Computed values

At the DFT-HSE06 level, the (001) surface of MoCoNi2 in Cmcm (4.1 Å film) shows a density of states N(E) averaged over approximately E_F ± 0.2 eV of 0.342 states/eV per atom.
According to DFT-HSE06, Pd4Cu3Sn2 in C2/m has a density of states N(E) averaged over approximately E_F ± 0.2 eV of 0.229 states/eV per atom.
According to vdW-DF-cx, a slab cut parallel to the (100) plane of IrNi4 (approximately 8 Å thick, {310} in cubic notation, with iron replacing the outermost nickel) has a density of states N(E) averaged over approximately E_F ± 0.2 eV of 1.466 states/eV per atom, a spin polarization P close to the Fermi level of -16.02 % and a maximum atom-resolved spin moment of 3.207 Bohr magnetons.
At the DFT-PBEsol level, the (100) face of YbAg2Si2 in I4/mmm, tetragonal (4.1 Å thick film) (remark: doubtful) shows a density of states N(E) averaged over approximately E_F ± 0.2 eV of 1.331 states/eV per atom.
At the WC level, SrAu6Ge in R-3m shows a density of states N(E) averaged over approximately E_F ± 0.2 eV of 0.315 states/eV per atom.
According to DFT-HSE06, the (101) face of Hf3Zn2 in P4/mmm, tetragonal (9.5 Å thick film) has a density of states N(E) averaged over approximately E_F ± 0.2 eV of 0.574 states/eV per atom.
According to HSEsol, the (001) face of Ag2PO4 in Fddd, orthorhombic (11.8 Å thick film) has a density of states N(E) averaged over approximately E_F ± 0.2 eV of 0.274 states/eV per atom.
At the DFT-HSE06 level, the (101) surface of Zr4CoPd in P4/mcc (8.2 Å film) shows a density of states N(E) averaged over approximately E_F ± 0.2 eV of 0.709 states/eV per atom.